DFT results

When tetragonal NaAlGe (space group P4/nmm, no. 129) (r²SCAN geometry) is calculated with r2SCAN + Boltzmann transport with a constant mean free path (remark: this method missed its lab check; so anisotropic that a polycrystal's value can lie far from the mean), the effective carrier density derived from the magnitude of the averaged Hall coefficient at 295 K is 0.0320 ×10²² cm⁻³ and the Hall mobility at 295 K divided by the mean free path in nm is 19.0 cm² V⁻¹ s⁻¹. We ran LAK + Boltzmann transport with a constant mean free path on tetragonal LuAg4 (space group I4/m, no. 87) (r²SCAN geometry) (remark: the same calculation in r2SCAN missed its lab check) and found that its effective carrier density derived from the magnitude of the averaged Hall coefficient at 295 K is 2.72 ×10²² cm⁻³ and its Hall mobility at 295 K divided by the mean free path in nm is 1.46 cm² V⁻¹ s⁻¹. We ran r2SCAN with spin–orbit coupling + Boltzmann transport with a constant mean free path on Sc2Ir5SiB2 (space group P4/mbm) (r2SCAN structure) (remark: the same calculation in r2SCAN missed its lab check; so anisotropic that a polycrystal's value can lie far from the mean) and found that its effective carrier density derived from the magnitude of the averaged Hall coefficient at 295 K is 0.740 ×10²² cm⁻³ and its Hall mobility at 295 K divided by the mean free path in nm is 3.59 cm² V⁻¹ s⁻¹. When tetragonal NbTe4 (space group P4/mcc, no. 124) (r²SCAN geometry) is calculated with r2SCAN + Boltzmann transport with a constant mean free path (remark: this method missed its lab check; without dispersion, so weakly bound layers or chains may lie too far apart; so anisotropic that a polycrystal's value can lie far from the mean), the effective carrier density derived from the magnitude of the averaged Hall coefficient at 295 K is 0.399 ×10²² cm⁻³ and the Hall mobility at 295 K divided by the mean free path in nm is 3.67 cm² V⁻¹ s⁻¹. We ran r2SCAN with spin–orbit coupling + Boltzmann transport with a constant mean free path on LaMg3 (space group Fm-3m) (r2SCAN structure) (remark: the same calculation in r2SCAN missed its lab check) and found that its effective carrier density derived from the magnitude of the averaged Hall coefficient at 295 K is 3.10 ×10²² cm⁻³ and its Hall mobility at 295 K divided by the mean free path in nm is 1.16 cm² V⁻¹ s⁻¹. When Lu5In3 (space group P63/mcm) (r2SCAN structure) is calculated with LAK + Boltzmann transport with a constant mean free path (remark: the same calculation in r2SCAN missed its lab check; a lower, magnetic state may exist), the effective carrier density derived from the magnitude of the averaged Hall coefficient at 295 K is 3.22 ×10²² cm⁻³ and the Hall mobility at 295 K divided by the mean free path in nm is 0.789 cm² V⁻¹ s⁻¹. We ran r2SCAN + Boltzmann transport with a constant mean free path on orthorhombic YPtGe (space group Pnma, no. 62) (at the r2SCAN equilibrium geometry, lattice constants ordered b < a < c) (remark: this method missed its lab check; so anisotropic that a polycrystal's value can lie far from the mean) and found that its effective carrier density derived from the magnitude of the averaged Hall coefficient at 295 K is 2.80 ×10²² cm⁻³ and its Hall mobility at 295 K divided by the mean free path in nm is 1.28 cm² V⁻¹ s⁻¹. When SrNiGe (space group Pnma) (r2SCAN structure, axes b < a < c) is calculated with r2SCAN with spin–orbit coupling + Boltzmann transport with a constant mean free path (remark: the same calculation in r2SCAN missed its lab check; so anisotropic that a polycrystal's value can lie far from the mean), the effective carrier density derived from the magnitude of the averaged Hall coefficient at 295 K is 2.18 ×10²² cm⁻³ and the Hall mobility at 295 K divided by the mean free path in nm is 1.08 cm² V⁻¹ s⁻¹. We ran r2SCAN + Boltzmann transport with a constant mean free path on orthorhombic NbNiAs2 (space group Pnma, no. 62) (at the r2SCAN equilibrium geometry, lattice constants ordered b < a < c) (remark: this method missed its lab check; the bands' parts of the mean Hall coefficient nearly cancel, so unequal scattering could change even its sign) and found that its effective carrier density derived from the magnitude of the averaged Hall coefficient at 295 K is 2.39 ×10²² cm⁻³ and its Hall mobility at 295 K divided by the mean free path in nm is 1.06 cm² V⁻¹ s⁻¹. When orthorhombic Y2Ni2Ga (space group Immm, no. 71) (r2SCAN-optimized geometry with lattice parameters a < b < c) is calculated with HSE06 + Boltzmann transport with a constant mean free path (remark: the same calculation in r2SCAN missed its lab check; so anisotropic that a polycrystal's value can lie far from the mean), the effective carrier density derived from the magnitude of the averaged Hall coefficient at 295 K is 3.80 ×10²² cm⁻³ and the Hall mobility at 295 K divided by the mean free path in nm is 1.05 cm² V⁻¹ s⁻¹. When 4H-Ag (space group P63/mmc) (r2SCAN structure) is calculated with HSE06 + Boltzmann transport with a constant mean free path (remark: the same calculation in r2SCAN missed its lab check), the effective carrier density derived from the magnitude of the averaged Hall coefficient at 295 K is 9.08 ×10²² cm⁻³ and the Hall mobility at 295 K divided by the mean free path in nm is 0.795 cm² V⁻¹ s⁻¹. When ScAu4 (space group I4/m) (r2SCAN structure) is calculated with LAK + Boltzmann transport with a constant mean free path (remark: the same calculation in r2SCAN missed its lab check), the effective carrier density derived from the magnitude of the averaged Hall coefficient at 295 K is 2.24 ×10²² cm⁻³ and the Hall mobility at 295 K divided by the mean free path in nm is 1.69 cm² V⁻¹ s⁻¹.